First-principles data

## rhombohedral barium titanate
HSE06+BSE results
binding energy of the lowest zero-momentum exciton: 0.549 eV
photon energy of the first optically allowed exciton resonance: 3.950 eV
589 nm refractive index with excitonic contributions included: 2.421
observed: BaTiO3 (P4mm): refractive index = 2.49 (at 514 nm)

## Br4Li2Mn [Cmmm, orthorhombic]
HSE06+BSE results
binding energy of the lowest zero-momentum exciton: 1.103 eV
photon energy of the first optically allowed exciton resonance: 4.388 eV
589 nm refractive index with excitonic contributions included: 1.948